Pb2MgCdTe2O12 [P-3] was studied in r²SCAN+rVV10, where its net moment equals 0.00 μB/atom.

Within r²SCAN+rVV10, hexagonal Rh3SbTe2 (10-13) [No. 194] is found to have a surface energy of 0.90 J/m2.

K13Ag2P5 [P63/mmc] was studied in r²SCAN+rVV10, where its energy of formation equals -0.39 eV/atom.

monoclinic Li2Ba(O2)2 [No. 15] was studied in HSE, where its volume equals 12.3 Å³/atom.

Within r²SCAN+rVV10, Nd3AsTe3 [I4132] is found to have a bulk modulus of 43 GPa.

A neutral Sr vacancy in SrAg2V4O12 [P4/nbm] (Sr-rich) was studied in r²SCAN, where its defect formation energy equals 10.28 eV.

orthorhombic Tm3Pd3Ga8 (123) [No. 71] was studied in r²SCAN, where its work function equals 4.25 eV.

Sr23SiO24 [Cm] was studied in r²SCAN, where its energy of formation equals -2.90 eV/atom.

tetragonal LiMgSbO4 [No. 91] was studied in HSE, where its calculated least direct gap equals 4.60 eV.

Within r²SCAN, the (0001) surface of Ag3Sn5P6 [R3m] (remark: perhaps lowered by a distortion) is found to have a surface energy of 0.46 J/m2.

tetragonal CuZn2BS4 [No. 121] was studied in HSE, where its volume equals 17.0 Å³/atom.

Within r²SCAN, tetragonal Ba3SiTe5 [No. 130] is found to have a volume of 38.0 Å³/atom.

Within r²SCAN+rVV10, tetragonal Cs2PtIn4 [No. 139] is found to have an energy of formation of -0.21 eV/atom.

triclinic Mg4ZrN4 [No. 2] was studied in HSE, where its calculated least direct gap equals 2.54 eV.

Within r²SCAN, tetragonal NaGaTe2 [No. 122] is found to have a volume of 33.9 Å³/atom.

Interstitial H in AlVO4 [P3121] was studied in derived from HSE06, and from the study of a defect (r²SCAN, against HSE06's band edges), where its formation energy of H⁺ at hydrogen's donor level equals 1.12 eV.